Simulation summary

ωB97M-V//ωB97X-D3(BJ) run on product complex of the gas-phase ligand exchange ScCp3 + AlH3 → ScHCp2 + AlH2Cp, singlet (remark: not checked against measurements) finished: relative enthalpy ΔH at 298 K (isolated reactants taken as zero) = -140.2 kJ mol⁻¹